Compound & Space group & System & Functional & Phonon-limited basal-plane resistivity at 300 K [micro-ohm cm] & Phonon-limited resistivity along the c axis at 300 K [micro-ohm cm] & λ$_{ep}$ & Electronic mean free path at T = 300 K [nm] \\
\hline
rhombohedral Rh$_3$Ca$_2$Sb & No. 166 & in the unit cell of Ca$_2$Rh$_3$As & DFT-PBEsol & 40.77 & 21.52 & 0.377 & 6.404 \\
hexagonal InNb$_4$SiC$_2$ & No. 187 & in the unit cell of Nb$_4$InGaC$_2$ & DFT (r2SCAN) & 24.99 & 172.3 & 0.440 & 5.310 \\